First-principles data

| Formula | Space group | Case | Functional | Remark | Result |
|---|---|---|---|---|---|
| As2Se3 | C2/m, no. 12 | Sc-for-As substitution (ScAs), Wyckoff letter i, multiplicity 4, bonded to 6 Se, mean bond length 2.68 Å | r²SCAN+rVV10 | this charge state isn't settled | Bader charge of the Sc atom (defect charge -2) 1.73 e |
| cubic Dy2O3 | - | Sc-for-Dy substitution (ScDy), at the 8a Wyckoff position with 6 O nearest neighbours, average distance 2.28 Å | r2SCAN meta-GGA | - | Bader charge of the Sc atom (defect charge 0) 2.12 e |
| fivefold-coordinated site on ScF3(100) | - | top Sc atom (originally bonded to 5 F) carrying 2 NMe3, surface area of 1.62 nm² per cell | r²SCAN+rVV10 | a state may be metastable; includes a rearrangement of the surface | Bader charge of the Sc atom 2.16 e; total Bader charge of the ligands 0.27 e; outward displacement of the Sc atom 2.04 Å; length of the Sc atom's shortest bond to the surface 2.03 Å; number of the Sc atom's remaining bonds to the surface 3 |